Formula	Space group	Functional	Result
Ba₃TiS₄O	R3m, #160	MACE-MPA-0 (machine-learned potential)	elastic constant C44 10.09 GPa; Poisson's ratio (Hill average) 0.382; longitudinal speed of sound in a polycrystal 4.035 km/s; transverse speed of sound in a polycrystal 1.761 km/s; elastic Debye temperature 190.3 K
CsRb4F5	C2/m	r²SCAN	formation energy -2.87 eV per atom